Formula	Case	Functional	Remark	Result
non-crystalline In-Zn oxide of metal composition In:Zn = 1:1	O atom (bonded to 2 In and 2 Zn at 1.95 to 2.14 Å), defect-free quenched configuration #6	LAK on r2SCAN geometries	such values missed their lab check; a learned potential made the glass	¹⁷O quadrupole coupling C_Q (eQV_zz/h) 1.57 MHz
amorphous phase of In-Ga-Zn-O with 2:3:1 cation stoichiometry	O atom (bonded to 1 In and 2 Ga; 2.99 Å from the defect) at interstitial H (charge -1; as H on metal; nearest metals Ga at 1.7 Å, Zn at 1.7 Å, Ga at 2.5 Å, In at 3.5 Å and In at 3.6 Å)	LAK on r2SCAN geometries	such values missed their lab check; a learned potential made the glass; usually not the lowest form at this charge; includes a lasting rearrangement of the glass; the sign means little, as η is near 1	¹⁷O quadrupole coupling C_Q (eQV_zz/h) 3.93 MHz
non-crystalline In-Ga oxide of metal composition In:Ga = 1:2	O atom (bonded to 3 Ga; 2.28 Å from the defect) at interstitial H (charge -1; as H on metal; nearest metals In at 1.8 Å, In at 1.9 Å, Ga at 2.6 Å, Ga at 3.0 Å and Ga at 3.1 Å)	DFT-r2SCAN	such values missed their lab check; a learned potential made the glass; usually not the lowest form at this charge; includes a lasting rearrangement of the glass	¹⁷O quadrupole coupling C_Q (eQV_zz/h) 6.74 MHz; EFG asymmetry parameter η 0.25
non-crystalline Ga-Zn oxide of metal composition Ga:Zn = 2:1	O atom (bonded to 2 Ga and 1 Zn; 2.76 Å from the defect) (the higher in coupling of 2 such) at an O vacancy holding one H (charge -1; as H on metal; the missing O was bonded to 2 Ga and 1 Zn; nearest metals Zn at 1.8 Å, Ga at 1.8 Å, Ga at 2.4 Å, Ga at 3.0 Å and Ga at 3.2 Å)	HSE06 on r2SCAN geometries	such values missed their lab check; a learned potential made the glass; it may ionize in a larger cell; metals trap two of the electrons	¹⁷O quadrupole coupling C_Q (eQV_zz/h) 5.59 MHz
non-crystalline In-Ga oxide of metal composition In:Ga = 1:1	O atom (bonded to 2 In and 1 Ga; 3.10 Å from the defect) at an O vacancy holding one H (charge -1; as H on metal; the missing O was bonded to 2 In and 1 Ga; nearest metals Ga at 1.5 Å, In at 1.8 Å, In at 2.3 Å, Ga at 3.0 Å and Ga at 3.3 Å)	HSE06 on r2SCAN geometries	such values missed their lab check; a learned potential made the glass; it may ionize in a larger cell; metals trap two of the electrons, and in HSE06 such forms are almost never as stable as charge +1	¹⁷O quadrupole coupling C_Q (eQV_zz/h) 5.80 MHz
non-crystalline Ga-Zn oxide of metal composition Ga:Zn = 1:1	O atom (bonded to 1 Ga and 2 Zn at 1.82 to 1.95 Å) (the higher in coupling of 2 such), defect-free quenched configuration #6	r2SCAN with semicore states	such values missed their lab check; a learned potential made the glass	¹⁷O quadrupole coupling C_Q (eQV_zz/h) 5.89 MHz
amorphous phase of In-Ga-Zn-O with 3:1:2 cation stoichiometry	O atom (bonded to 3 In and 1 Zn; 2.99 Å from the defect) at an O vacancy holding one H (charge -1; as H on metal; the missing O was bonded to 3 In; nearest metals In at 1.9 Å, In at 2.2 Å, In at 2.2 Å, Zn at 3.5 Å and Zn at 3.5 Å)	DFT-r2SCAN	such values missed their lab check; a learned potential made the glass; it may ionize in a larger cell; metals trap two of the electrons, and in HSE06 such forms are almost never as stable as charge +1; includes a lasting rearrangement of the glass	¹⁷O quadrupole coupling C_Q (eQV_zz/h) -3.29 MHz; EFG asymmetry parameter η 0.43
non-crystalline In-Ga oxide of metal composition In:Ga = 1:5	O atom (bonded to 3 Ga; 2.61 Å from the defect) at interstitial H (charge -1; as H on metal; nearest metals Ga at 1.7 Å, Ga at 1.8 Å, Ga at 2.7 Å, Ga at 3.2 Å and Ga at 3.2 Å)	HSE06 on r2SCAN geometries	such values missed their lab check; a learned potential made the glass; usually not the lowest form at this charge	¹⁷O quadrupole coupling C_Q (eQV_zz/h) 6.11 MHz
non-crystalline In-Zn oxide of metal composition In:Zn = 1:5	O atom (bonded to 4 Zn; 3.88 Å from the defect) at interstitial H (charge -1; as a hydroxyl; nearest metals Zn at 2.4 Å, Zn at 2.6 Å, Zn at 2.7 Å, Zn at 2.9 Å and Zn at 3.0 Å)	DFT-r2SCAN	such values missed their lab check; a learned potential made the glass; it may ionize in a larger cell; metals trap two of the electrons, and in HSE06 such forms are almost never as stable as charge +1	¹⁷O quadrupole coupling C_Q (eQV_zz/h) -1.93 MHz; EFG asymmetry parameter η 0.51
amorphous In-Ga-Zn oxide (In:Ga:Zn = 1:1:4)	O atom (bonded to 1 In, 1 Ga and 1 Zn; 2.76 Å from the defect) at interstitial H (charge +1; as a hydroxyl; nearest metals Zn at 2.4 Å, Ga at 2.4 Å, Zn at 2.6 Å, In at 2.7 Å and Ga at 3.3 Å)	HSE06 on r2SCAN geometries	such values missed their lab check; a learned potential made the glass; includes a lasting rearrangement of the glass	¹⁷O quadrupole coupling C_Q (eQV_zz/h) 5.69 MHz
non-crystalline Ga-Zn oxide of metal composition Ga:Zn = 1:2	O atom (bonded to 2 Ga and 1 Zn; 2.57 Å from the defect) at interstitial H (charge -1; as H on metal; nearest metals Zn at 1.7 Å, Zn at 1.7 Å, Zn at 2.6 Å, Ga at 2.7 Å and Zn at 2.7 Å)	DFT-r2SCAN	such values missed their lab check; a learned potential made the glass; usually not the lowest form at this charge	¹⁷O quadrupole coupling C_Q (eQV_zz/h) 5.80 MHz; EFG asymmetry parameter η 0.88
amorphous In-Ga-Zn oxide (In:Ga:Zn = 1:2:1)	O atom (bonded to 2 In and 2 Ga; 3.45 Å from the defect) at an O vacancy with one H 3.9 Å away (charge -1; as H on metal; the missing O was bonded to 1 In, 2 Ga and 1 Zn; the metals nearest to the vacant site are Ga at 1.8 Å, In at 2.0 Å, In at 2.2 Å, Zn at 2.5 Å and In at 3.2 Å)	DFT-r2SCAN	such values missed their lab check; a learned potential made the glass; the structure isn't a minimum in HSE06; metals trap two of the electrons, and in HSE06 such forms are almost never as stable as charge +1	¹⁷O quadrupole coupling C_Q (eQV_zz/h) 3.58 MHz; EFG asymmetry parameter η 0.56
non-crystalline Ga-Zn oxide of metal composition Ga:Zn = 5:1	O atom (bonded to 3 Ga; 3.04 Å from the defect) at interstitial H (charge -1; as a hydroxyl; nearest metals Ga at 2.3 Å, Ga at 2.6 Å, Ga at 2.7 Å, Zn at 3.0 Å and Ga at 3.2 Å)	LAK on r2SCAN geometries	such values missed their lab check; a learned potential made the glass; metals trap two of the electrons; includes a lasting rearrangement of the glass; the sign means little, as η is near 1	¹⁷O quadrupole coupling C_Q (eQV_zz/h) -3.84 MHz
amorphous In-Ga-Zn oxide (In:Ga:Zn = 5:1:3)	O atom (bonded to 3 In and 1 Zn; 3.12 Å from the defect) at interstitial H (charge -1; as H on metal; nearest metals Zn at 1.7 Å, In at 1.9 Å, Zn at 2.5 Å, Ga at 2.9 Å and In at 3.2 Å)	HSE06 on r2SCAN geometries	such values missed their lab check; a learned potential made the glass; usually not the lowest form at this charge	¹⁷O quadrupole coupling C_Q (eQV_zz/h) 2.76 MHz
amorphous Ga-Zn oxide (Ga:Zn = 1:5)	O atom (bonded to 1 Ga and 3 Zn; 2.87 Å from the defect) at interstitial H (charge -1; as H on metal; nearest metals Zn at 1.7 Å, Zn at 1.8 Å, Zn at 2.8 Å, Zn at 3.3 Å and Zn at 3.4 Å)	LAK on r2SCAN geometries	such values missed their lab check; a learned potential made the glass; usually not the lowest form at this charge	¹⁷O quadrupole coupling C_Q (eQV_zz/h) 3.74 MHz
amorphous-phase InGaZnO$_{4}$	O atom (bonded to 1 In and 2 Ga; 3.14 Å from the defect) at an O vacancy holding one H (charge -1; as H on metal; the missing O was bonded to 1 In, 2 Ga and 1 Zn; nearest metals Zn at 1.9 Å, Ga at 1.9 Å, In at 2.5 Å, Ga at 2.9 Å and Ga at 3.1 Å)	DFT-r2SCAN	such values missed their lab check; a learned potential made the glass; it may ionize in a larger cell; metals trap two of the electrons, and in HSE06 such forms are almost never as stable as charge +1; includes a lasting rearrangement of the glass	¹⁷O quadrupole coupling C_Q (eQV_zz/h) 5.73 MHz; EFG asymmetry parameter η 0.56